Task: estimate the HSE06 hybrid DFT result for a (11-20)-oriented InAlO3 surface (R3c) (5.2 Å thick layer).
Answer: IP 7.30 eV

Task: estimate the MACE-MPA-0 (machine-learned potential) result for ZrTiW12 (Cmmm).
Answer: average volume per atom 16.4 A^3/atom

Task: estimate the LAK result for Sn at the Si position (next to 9 Si, 2 Ta and 3 W) in Ta2WSi6 (C222) (16.7% Sn doping).
Answer: density of electronic states g(E) within roughly 0.4 eV on either side of the Fermi level 0.231 states/eV per atom

As measured, TiO2 (rutile, P42/mnm) has a mean surface energy of 2.2 J/m² (calorimetry).
Q: What does PBEsol+U give for a (100)-oriented rutile titanium dioxide surface (11.5 Å thick layer) (remark: doubtful: it includes the strain energy of another functional's geometry)?
A: The surface energy per unit area is 0.96 J/m^2.

Task: estimate the PBE+D3(BJ) result for neutral interstitial Cu in Ca6PBiCl6 (P4/mmm) (28-atom cell, μi = μi(pure element)) (remark: doubtful: it includes the strain energy of another functional's geometry).
Answer: energy of formation 2.41 eV

Task: estimate the DFT (PBEsol) result for a (010)-oriented CoNiCu surface (Imm2) (5.3 Å thick layer).
Answer: nearest-neighbor distance averaged over all atoms 2.434 Å, slab thickness between the outermost nuclei 3.539 Å and min. internuclear distance 2.416 Å

Q: What does r2SCAN+D3(BJ) give for thorium tritelluride (P2_1/m)?
A: The calculated energy gap is 0.73 eV.

Q: What does r2SCAN meta-GGA give for ZrTiN2 (P-6m2)?
A: The density of electronic states g(E) within roughly 0.2 eV on either side of the Fermi level is 0.281 states/eV per atom.